ordered Mg0.6Zn0.4(100) (#71) (film thickness 8.8 Å) was studied in DFT-PBEsol (remark: doubtful), where its density of states within about 0.2 eV of the Fermi level equals 0.466 states/eV per atom.

Within r2SCAN+D3(BJ), Pt2Se3Te (P1) is found to have a calculated band gap of 0.00 eV.

AgBSe2(110) (#122) (film thickness 4.0 Å) was studied in DFT-PBEsol, where its surface energy equals 0.21 J/m².

Within vdW-DF-cx, a Sb_Sn center in zinc-blende Si0.5Sn0.5 (1/16 substitution) (remark: doubtful: it includes the strain energy of another functional's geometry) is found to have a substitution energy of 0.89 eV.

Within r2SCAN+D3(BJ), a Ti_Sb center in a sheet of SbBO3 (1/6 substitution) (remark: doubtful) is found to have an electron affinity of 2.64 eV.

Within PET-OMat-S (machine-learned potential), Ga substituting for Pt in PtCu3 (Pm-3m) (1 in 8) is found to have a substitution energy of 0.02 eV.

Within DFT-r2SCAN, a V_Cu× center (next to 6 Al and 4 Cu) in Al4Cu5Co (#12) (30-atom simulation cell, with respect to the elemental phases) is found to have a formation energy of 1.38 eV.

Within HSE06+D3(BJ), Pt2PdTe4Se2 (Cm) is found to have a density of states within about 0.4 eV of the Fermi level of 0.268 states/eV per atom and an energy of mixing from Pt2PdTe6 and Pt2PdSe6 in the P-31m structure of 13.40 meV/atom.

Ga substituting for Al (site 3 of 4) in ScAlN2 (Pm) (1 in 8) was studied in DFT-HSE06, where its calculated widest gap near the Fermi level equals 4.420 eV and its calculated gap between filled and empty levels equals 4.420 eV.

Pd3PtP (#12) was studied in PET-MAD-S 1.6 (machine-learned potential) (remark: without LO-TO splitting), where its highest zone-center phonon equals 320 cm⁻¹.

Within DFT-r2SCAN, NiLaGe3(100) (#107) (film thickness 8.7 Å) (remark: doubtful) is found to have a density of states within about 0.2 eV of the Fermi level of 0.272 states/eV per atom.

Within DFT (LDA), GaIn2Te3(110) (#139) (film thickness 6.1 Å) is found to have a work function of 4.71 eV.

An I_Te center in ordered Mg0.75Hg0.25Te (#215) (1/16 substitution) was studied in mBJ, where its calculated widest gap near the Fermi level equals 1.760 eV and its calculated gap between filled and empty levels equals 0.000 eV.

A Cd_Pb center in Pb2ScBa3O9 (#164) (1/4 substitution) was studied in MS0, where its density of states within about 0.4 eV of the Fermi level equals 0.640 states/eV per atom.

Within AM05, Y3Mg5 (#65) is found to have a density of states within about 0.4 eV of the Fermi level of 0.849 states/eV per atom.

orthorhombic molybdenum hemicarbide was studied in DFT-PBEsol, where its formation energy equals -0.21 eV per atom. As measured, it has a formation enthalpy of -52.3 kJ/mol, or -0.181 eV/atom (orthorhombic, 298 K).